Simulation summary

- Li2H4S3 (C2, monoclinic): r2SCAN meta-GGA theoretical density 1.28 g/cm3, ΔE vs. competing phases 38 meV/atom, cohesion energy 2.97 eV per atom
- K4P2O7 (R3m, rhombohedral): r2SCAN meta-GGA cell volume per atom 18 Å³/atom
- LiCuAl2 intermetallic (Cmcm, orthorhombic), spin-restricted: r2SCAN meta-GGA cell volume per atom 16 Å³/atom
- ordered Sr0.5Ca0.5Se (I41/amd, tetragonal): HSE06 hybrid DFT formation energy from the elements -2.2 eV per atom